Simulation summary

rs-MgO (16-f.u. supercell, 4 Mg replaced with Be) (one quasi-random cell, (111) film at -2% biaxial strain, space group P1, pseudocubic axes a ≤ b ≤ c, single domain at 0 K and fixed strain) was studied in LDA (remark: the same calculation in r2SCAN+rVV10 missed its lab check; for one orientation of the dopants; r2SCAN+rVV10 misses the rise in permittivity seen in real (Be,Mg)O films), where its avg. static dielectric constant κ equals 9.84, its static relative permittivity along the film normal equals 10.4, its static relative permittivity along the a axis equals 10.0, its static ε_r along b equals 9.45 and its c-axis static κ equals 10.1. the P21/c monoclinic phase of Hf0.5Zr0.5O2 with La dopants at 6.25% of cation sites and charge-neutralizing O vacancies at 1.56% of sites (on a (111) polar-phase template at +1% epitaxial strain, in its own energetically favored orientation, one Hf15Zr15La2O63 quasirandom configuration) was studied in r2SCAN+rVV10 (remark: not checked against measurements), where its tr(ε^S)/3 (static, relative) equals 20.5, its out-of-plane static permittivity at fixed strain, long axis about 55° and twofold axis about 55° from the film normal, with the normal inside the obtuse monoclinic angle equals 21.6, its average high-frequency dielectric constant ε_∞ equals 4.87, its lowest principal low-frequency permittivity at constant strain, electronic plus ionic equals 18.2, its middle eigenvalue of the static dielectric tensor at fixed strain equals 20.9 and its largest principal low-frequency dielectric constant, clamped (fixed strain) equals 22.4. Within LDA, polar orthorhombic (Pca21) Hf0.5Zr0.5O2 with Al on 12.5% of the cation sites and Nb on 12.5% of the cation sites (stress-free, one quasi-random Hf12Zr12Al4Nb4O64 cell) is found to have a tr(ε^S)/3 (static, relative) of 24.9, an ε_11^S (static, a = long axis) of 20.1, a static dielectric constant along b at fixed strain of 27.3 and an ε_cc(0) at fixed strain, c being the polar axis of 27.2. Within r2SCAN+rVV10 with PBEsol's Born charges and ε∞, perovskite LaScO3 ((110) film at -2% biaxial strain, space group Pnma, pseudocubic axes a ≤ b, single domain at 0 K and fixed strain) (remark: not checked against measurements) is found to have an avg. static dielectric constant κ of 27.1, a static relative permittivity along the film normal of 27.4, a static relative permittivity along the a axis of 27.8, a static ε_r along b of 27.8 and a c-axis static κ of 25.5. Within HSE06, In/Nb co-substituted Hf0.5Zr0.5O2 (monoclinic, P21/c) with cation fractions of 12.5% and 12.5%, respectively (unstressed, disorder represented by a single Hf12Zr12In4Nb4O64 quasirandom cell) is found to have a tr(ε^S)/3 (static, relative) of 19.8, a lowest principal low-frequency permittivity at constant strain, electronic plus ionic of 16.0, a middle eigenvalue of the static dielectric tensor at fixed strain of 20.8 and a largest principal low-frequency dielectric constant, clamped (fixed strain) of 22.5. Within r2SCAN+rVV10, Gd-doped polar orthorhombic Hf0.5Zr0.5O2 (Pca2₁) with Gd on 12.5% of cation sites and charge-compensating vacancies on 3.12% of O sites ((111) film, equibiaxial strain +2%, one SQS realization, cell contents Hf14Zr14Gd4O62) (remark: not checked against measurements; the polar phase is strongly distorted; linear only in small fields) is found to have a tr(ε^S)/3 (static, relative) of 32.7, an out-of-plane static relative permittivity of the film, strain-clamped of 30.4, an ε_11^S (static, a = long axis) of 23.7, a static dielectric constant along b at fixed strain of 29.4 and an ε_cc(0) at fixed strain, c being the polar axis of 44.9. Within PBEsol, Si-doped monoclinic ZrO2 (P21/c) with 18.8% of cation sites substituted (unstressed, disorder represented by a single Zr26Si6O64 quasirandom cell) (remark: the monoclinic phase is strongly distorted; a more distorted form of the stress-free monoclinic phase is lower) is found to have a tr(ε^S)/3 (static, relative) of 20.7, a lowest principal low-frequency permittivity at constant strain, electronic plus ionic of 17.8, a middle eigenvalue of the static dielectric tensor at fixed strain of 21.0 and a largest principal low-frequency dielectric constant, clamped (fixed strain) of 23.2. Within r2SCAN+rVV10 with PBEsol's Born charges and ε∞, a (001) superlattice of rock-salt SrO and BaO (2 and 2 cation planes in turn, stress-free, space group P4/nmm, pseudocubic axes a ≤ b, single domain at 0 K and fixed strain) (remark: not checked against measurements) is found to have an avg. static dielectric constant κ of 29.5, a total (electronic + ionic) out-of-plane dielectric constant of 27.7, a static relative permittivity along the a axis of 30.3, a static ε_r along b of 30.3 and a c-axis static κ of 27.7. Within r²SCAN, ZrO2 in the tetragonal P42/nmc structure with Ga replacing 6.25% of the cations, charge-balanced by vacancies on 1.56% of the O sites (on a (111) polar-phase template at +3% epitaxial strain, in its own energetically favored orientation, one Zr30Ga2O63 quasirandom configuration) (remark: the same calculation in r2SCAN+rVV10 missed its lab check; the tetragonal cell is distorted, and is tetragonal only on average) is found to have a tr(ε^S)/3 (static, relative) of 44.0, a static ε^S_33 in the film frame, fourfold axis at ~55° to the film normal of 30.7, a lowest principal low-frequency permittivity at constant strain, electronic plus ionic of 19.3, a middle eigenvalue of the static dielectric tensor at fixed strain of 36.4 and a largest principal low-frequency dielectric constant, clamped (fixed strain) of 76.3. Within PBEsol, LaLuO3 (perovskite) (film orientation: (001), biaxial strain: -3%, space group: P21/m, axes: pseudocubic with a ≤ b, single domain, fixed strain, 0 K) (remark: not checked against measurements) is found to have an avg. static dielectric constant κ of 32.9, a static relative permittivity along the film normal of 37.3, a static relative permittivity along the a axis of 22.1, a static ε_r along b of 39.4 and a c-axis static κ of 37.2. Within r2SCAN+rVV10, monoclinic (P21/c) Hf0.5Zr0.5O2 with Al on 6.25% of the cation sites, compensating vacancies on 1.56% of the O sites and uncompensated vacancies on 3.12% of the O sites (stress-free, one quasi-random Hf15Zr15Al2O61 cell) (remark: not checked against measurements) is found to have a tr(ε^S)/3 (static, relative) of 18.4, an average high-frequency dielectric constant ε_∞ of 5.04, a lowest principal low-frequency permittivity at constant strain, electronic plus ionic of 15.3, a middle eigenvalue of the static dielectric tensor at fixed strain of 19.2 and a largest principal low-frequency dielectric constant, clamped (fixed strain) of 20.7. Within r²SCAN, monoclinic (P21/c) HfO2 with Zr on 50% of the cation sites (stress-free, one quasi-random Hf16Zr16O64 cell) is found to have a tr(ε^S)/3 (static, relative) of 18.8, a lowest principal low-frequency permittivity at constant strain, electronic plus ionic of 15.5, a middle eigenvalue of the static dielectric tensor at fixed strain of 19.6 and a largest principal low-frequency dielectric constant, clamped (fixed strain) of 21.4.